| Formula | Symmetry | Case | Method | Remark | Result |
|---|---|---|---|---|---|
| Cu2SiSe3 | Cc, no. 9 | silicon antisite on the selenium site, site 4a at 0.39 0.08 0.14, in the growth that favours it most | r2SCAN with HSE06 band edges | further charges may be stable | formation energy in the -2 charge state with the Fermi level at the valence band maximum 3.15 eV |
| silver orthoborate | R-3c, no. 167 | boron-site vacancy, in equilibrium with the phases into which the crystal would decompose | r2SCAN with HSE06 band edges | - | formation energy in the +2 charge state with the Fermi level at the valence band maximum 1.42 eV; formation energy in the +1 charge state with the Fermi level at the valence band maximum 1.77 eV; formation energy in the 0 charge state with the Fermi level at the valence band maximum 2.71 eV; formation energy in the -1 charge state with the Fermi level at the valence band maximum 4.13 eV; formation energy in the -2 charge state with the Fermi level at the valence band maximum 6.03 eV; formation energy in the -3 charge state with the Fermi level at the valence band maximum 8.10 eV |
| YCuTe2 | P3m1, no. 156 | tellurium-site vacancy, site 1b at 1/3 2/3 0.75, in the growth that favours it most | r2SCAN+rVV10 with HSE06 band edges | further charges may be stable | formation energy in the +2 charge state with the Fermi level at the valence band maximum 2.53 eV; formation energy in the +1 charge state with the Fermi level at the valence band maximum 2.93 eV; formation energy in the 0 charge state with the Fermi level at the valence band maximum 2.96 eV |
| TiFeIrAl | F-43m | Fe vacancy, in the growth that favours it most | r2SCAN with HSE06 band edges | further charges may be stable | formation energy in the -2 charge state with the Fermi level at the valence band maximum 1.55 eV |